{"compound": "hydroxylated monoclinic ZrO2(-111), with 4.5 bridging OH per nm², carrying the product of O-H* + RuCp2 → O-Ru(C5H5)* + CpH", "system": "reaction Ru(C5H5)* + H2 → RuH(C5H5)* + H* (with that H on an atom that held the fragment), 1.33 nm² cell, gas at 10 Pa", "method": "transition-state theory on ωB97M-V//r²SCAN+rVV10", "remark": "not checked against measurements; a lower path may exist; the precursor's own reaction is doubtful", "Arrhenius activation energy of the reaction from the adsorbed state (250 °C) [eV]": 0.98, "log10 of the rate constant of the reaction from the adsorbed state in s⁻¹ (250 °C)": 1.8, "log10 of the reverse rate constant in s⁻¹ (250 °C)": -0.8, "log10 of the forward rate per site in s⁻¹, ignoring the reverse reaction (250 °C)": -6.5}
{"compound": "thermally activated ALD of RhAl by successive exposure of the mixed aluminum/rhodium-terminated RhAl(110) surface to RhH(PF3)4, Al(N(CH3)2)3 and H2", "system": "doses: 10 Pa for 2 s then 100 Pa for 10 s then 100 Pa for 10 s, with 5 s purges", "method": "a mean-field microkinetic model on r²SCAN+rVV10//rev-vdW-DF2 (worse than guessing on published processes)", "remark": "this model missed its lab check; growth from the precursor alone may be false; saturation is unsure, as dense layers rebuild the surface; unlimited, CVD-like growth from an endless supply of gas; the co-reactant alone keeps depositing its own metal; the cycles swing, perhaps falsely, and their mean is taken", "net Al growth per cycle (300 °C) [atoms/nm²]": 0.24, "net Rh growth per cycle (300 °C) [atoms/nm²]": 0.24}